| crystal | case | functional | remark | result |
|---|---|---|---|---|
| pyridine adsorbed on GaN(10-10), with one NH2 on each top Ga and one H on each top N | coverage 1.01 per nm², intact | RPBE-D3//r²SCAN+rVV10 | not checked against measurements | adsorption energy (negative if bound) -0.50 eV |
| CoCp(CO)2 adsorbed on Si-terminated CoSi2(111) precovered with 6.1 Co per nm² | 1.49 nm² cell | optB88-vdW//rev-vdW-DF2 | the same calculation in rev-vdW-DF2 missed its lab check on clean surfaces; an adsorbed state may be short-lived; it may split as it lands | adsorption energy E_ads (negative = bound) -3.04 eV; change in adsorbate binding energy from the clean surface (positive = weakened, negative = strengthened) -1.72 eV |
| SiCl2 adsorbed on Si-terminated Mo3Si(110) precovered with 4.4 Cl per nm² | 1.35 nm² cell | RPBE//rev-vdW-DF2 | the same calculation in rev-vdW-DF2 missed its lab check on clean surfaces | adsorption energy E_ads (negative = bound) -1.62 eV; change in adsorbate binding energy from the clean surface (positive = weakened, negative = strengthened) 0.03 eV |
| H₂O adsorbed on the (101̄5) face of ruthenium with an existing adlayer of 1.8 EtCp/nm² | 1.69 nm² cell | RPBE//rev-vdW-DF2 | the same calculation in rev-vdW-DF2 missed its lab check on clean surfaces | adsorption energy E_ads (negative = bound) -0.06 eV |